{"formula": "cubic silicon carbide", "sg": "F-43m, No. 216", "case": "nickel on the silicon sublattice at the C-core 90° Shockley partial dislocation, Burgers vector 1/6⟨112⟩, line along ⟨110⟩, glide plane (111), core structure: glide set, with the double-period reconstruction, one defect per 12.3 Å of line", "xc": "DFT-r2SCAN", "distance from Ni to its nearest atom (at the core, charge 0) [Å]": 1.88, "Löwdin charge of Ni (at the core, charge 0) [e]": 1.00, "Hirshfeld moment of Ni (at the core, charge 0) [μB]": 0.93, "distance of its best site from the core's centre (charge 0) [Å]": 0.7, "excess Voronoi volume of its best site in the clean core (charge 0) [%]": 5.1}